Q: What does optB86b-vdW give for Al2Ge (P-3m1)?
A: The formation energy is 0.1 eV per atom.

Q: What does r²SCAN+U give for Be15FeO16 (Cm)?
A: The volume is 7 Å³ per atom.

Task: estimate the phonons at Γ and the response to a field (r²SCAN+rVV10) result for V₂O₅ (vanadium(V) oxide) (P4/n) (temperature: 900, bands: hse06, carriers: electrons, doping: 19).
Answer: static permittivity, as AMSET was given it 30.9 and polar phonon's effective energy 90 meV

Task: estimate the r²SCAN+rVV10 result for the (100) surface plane of AsRuSe (P2₁/c).
Answer: ionization potential 5.4 eV